| formula | system | method | remark | ratio of reverse rate constants for H and D, k_r(H)/k_r(D), at 125 °C | ratio of reverse rate constants for H and D, k_r(H)/k_r(D), at 400 °C |
|---|---|---|---|---|---|
| an O vacancy near the interface of SiO2 on Si(001) (model 3) | 0.9 Å into the Si from interface 1, total charge 0, reaction: Si-Si + H2O → Si-OH + H-Si | r2SCAN + harmonic transition-state theory | one path at one site in one model; the bonds that change differ from those named; only H's modes are counted, with one too many at the saddle; no tunnelling; not checked against measurements | 0.7 | 0.8 |